Simulation summary

Crystal  Symmetry  System  Theory  Remark  Result
Al5InAs6  P31m  -  optB88-vdW  -  average electron effective mass 0.12 m_0
NaBrF2  R-3m  -  PBE+SOC  without LO-TO splitting  maximum zone-center phonon frequency (no LO-TO splitting) 462 1/cm
A15 V3Ga  -  biaxially strained by -1% in the (001) plane  PET-OMat-S (machine-learned potential)  -  mean atomic volume 13.7 Å³/atom
high quartz (SiO2)  -  -  PET-OMat-S (machine-learned potential)  -  energy per atom referenced to the Ima2 structure 5.33 meV/atom
Ga3YN4  P-43m  -  HSE06@PBE  -  calculated min. direct gap 3.016 eV
RhPt2  P-3m1  biaxially strained by +2.25% in the (0001) plane  PBE  -  lowest optical phonon frequency at Γ (imaginary shown as negative) 78.56 1/cm
NaCuO  I4/mmm  -1% biaxial strain in the (001) plane  LDA  -  average electron effective mass 0.61 m_0
Ge3P4  P63/m  -  PET-OMat-S (machine-learned potential)  -  mean atomic volume 24.1 Å³/atom